[transition-state theory with Eckart tunneling on PBE0-D3(BJ)//ωB97X-D3(BJ)] the gas-phase abstraction Rh(EtCp)(chd) + OH → Rh(cyclo[C(CH2CH2)CHCHCHCH])(chd) + H2O, chd: 1,3-cyclohexadiene (remark: not checked against measurements; overstated, as the saddle lies below the reactants): log₁₀[k∞(100 °C)/(cm³ molec⁻¹ s⁻¹)] = -10.9, log₁₀[k∞(200 °C)/(cm³ molec⁻¹ s⁻¹)] = -11.4, log₁₀[k∞(300 °C)/(cm³ molec⁻¹ s⁻¹)] = -11.7, log₁₀[k∞(400 °C)/(cm³ molec⁻¹ s⁻¹)] = -11.9
[transition-state theory with Eckart tunneling on PBE0-D3(BJ)//ωB97X-D3(BJ)] gas-phase reaction HN(CH3)2 + SiCl(OSiH3)3 → HCl + Si(OSiH3)3(N(CH3)2), second reactant: a molecular model of a chloride; surface modeled: silica (remark: not checked against measurements; overstated, as the saddle lies below the reactants): log₁₀[k∞(100 °C)/(cm³ molec⁻¹ s⁻¹)] = -17.9, log₁₀[k∞(200 °C)/(cm³ molec⁻¹ s⁻¹)] = -17.5, log₁₀[k∞(300 °C)/(cm³ molec⁻¹ s⁻¹)] = -17.3, log₁₀[k∞(400 °C)/(cm³ molec⁻¹ s⁻¹)] = -17.0